Simulation summary

r2SCAN meta-GGA predicts that orthorhombic Cu2 Rb2 Se4 Ti1 in P222 has a first-step mass loss due to Se release of 11.9 %.

r2SCAN+rVV10 gives trigonal Mo1 Sb1 Se2 in P3m1 a first-step mass loss due to Se release of 18.0 %.

r2SCAN+rVV10 gives orthorhombic Na1 P1 Se5 Th3 in Pmn21 a first-step mass loss due to Se release of 3.4 %.

r2SCAN+rVV10 predicts that monoclinic La3 P1 Se5 Th1 in P21/m has a first-step mass loss due to Se release of 3.7 %.

r2SCAN+rVV10 predicts that trigonal Sb1 Se2 Th1 in P-3m1 has a first-step mass loss due to Se release of 15.4 %.

r2SCAN+rVV10 gives orthorhombic Al3 Sb1 Se4 in Pnma a first-step mass loss due to Se release of 15.2 %.

r2SCAN+rVV10 gives rhombohedral Bi3 K3 Se8 Sr2 in R-3m a first-step mass loss due to Se release of 15.3 %.

r2SCAN+rVV10 gives BiAl4Se5 in Pmm2 a first-step mass loss due to Se release of 55.5 %.

r2SCAN+rVV10 predicts that CsScSe2 in C2/c has a first-step mass loss due to Se release of 7.8 %.

r2SCAN meta-GGA gives hexagonal K1 Nb1 Se2 in P63/mmc a first-step mass loss due to Se release of 18.2 %.

r2SCAN+rVV10 gives orthorhombic Ac3 P1 Se5 Th1 in Pmn21 a first-step mass loss due to Se release of 2.9 %.

r2SCAN meta-GGA predicts that trigonal Ba1 Mg3 Se4 in P-3m1 has a first-step mass loss due to Se release of 37.5 %.